Computed values

Compound  Symmetry  Case  measured  Method  Result
scandium gallium oxide (ScGaO3)  C2/m  -  -  SevenNet-l3i5 (machine-learned potential)  lowest optical phonon at the zone centre (negative if imaginary) -36.07 cm⁻¹
lead scandium bismuth oxide (Pb2ScBiO6)  P4/mmm  -  -  MACE-MPA-0 (machine-learned potential)  lowest optical phonon at the zone centre (negative if imaginary) -114.1 cm⁻¹
intermetallic WMo2  P-3m1  +1.2% uniaxial strain along [0001]  -  PET-OMAD-S (machine-learned potential)  lowest optical phonon at the zone centre (negative if imaginary) 175.8 cm⁻¹
Ga3PAs2  P3m1  -  -  LDA  lowest optical phonon at the zone centre (negative if imaginary) 55.38 cm⁻¹
aluminium thiophosphate  I222  +1.6% biaxial strain in the (001) plane  -  rev-vdW-DF2  lowest optical phonon at the zone centre (negative if imaginary) 75.85 cm⁻¹
gray elemental selenium  -  -  -  GGA-PBE  lowest optical phonon at the zone centre (negative if imaginary) 91.33 cm⁻¹
half-Heusler niobium iron antimonide  -  +4.5% shear strain between [001] and [110]  -  r²SCAN  lowest optical phonon at the zone centre (negative if imaginary) 206.0 cm⁻¹
intermetallic CoNi2Al  R3m  -  -  PET-OMat-S (machine-learned potential)  lowest optical phonon at the zone centre (negative if imaginary) 103.7 cm⁻¹
B4 magnesium monoxide  -  -  MgO (Fm-3m): electronic permittivity 2.944 (single crystal, 300 K), refractive index 1.7 (approximate)  GGA-PBEsol  lowest optical phonon at the zone centre (negative if imaginary) 192.2 cm⁻¹; mean electronic relative permittivity 3.010; long-wavelength refractive index (mean over directions) 1.735; birefringence (extraordinary less ordinary index) 0.032
molybdenum(IV) telluride  -  isolated sheet  -  r2SCAN+rVV10  lowest optical phonon at the zone centre (negative if imaginary) 118.0 cm⁻¹
Sc3Hf2N3O4  Immm  -  -  SevenNet-l3i5 (machine-learned potential)  lowest optical phonon at the zone centre (negative if imaginary) -314.6 cm⁻¹
titanium monoaluminide  P-6m2  -  -  optB86b-vdW  lowest optical phonon at the zone centre (negative if imaginary) 178.8 cm⁻¹